Simulation summary

| crystal | space group | case | functional | remark | result |
|---|---|---|---|---|---|
| YScIn2N4 | P4/mmm | +3.6% (001) biaxial strain | PET-OMAD-S (machine-learned potential) | without LO-TO splitting | highest phonon wavenumber at q = 0 (without LO–TO splitting) 542 cm^-1 |
| SrCaPd2Zn | Imm2 | - | PBEsol | - | bulk elastic modulus 64 GPa |